Simulation summary

Formula & System & Theory & Remark & Result \\
\hline
wurtzite AlN with Sr on 25% of the cation sites and Ge on 25% of the cation sites & stress-free, one quasi-random Al24Sr12Ge12N48 cell, single domain & r2SCAN+rVV10 & not checked against measurements & elastic stiffness constant C$_{11}$ 234 GPa; elastic stiffness constant C$_{12}$ 115 GPa; elastic stiffness constant C$_{13}$ 87 GPa; elastic stiffness constant C$_{33}$ 251 GPa; elastic stiffness constant C$_{44}$ 70 GPa \\
carbon-doped polar orthorhombic ZrO$_{2}$ (space group Pca2_1), C on 3.12% of anion sites, compensating V_O on 3.12% of O sites & unstressed Zr$_{32}$C$_{2}$O$_{60}$ supercell, single-domain, long axis labelled 1, positive 3 along the polarization relative to the fluorite parent phase & r2SCAN+rVV10 & not checked against measurements & elastic stiffness constant C$_{11}$ 356 GPa; elastic stiffness constant C$_{22}$ 397 GPa; elastic stiffness constant C$_{33}$ 395 GPa; elastic stiffness constant C$_{23}$ 136 GPa; elastic stiffness constant C$_{13}$ 114 GPa; elastic stiffness constant C$_{12}$ 143 GPa \\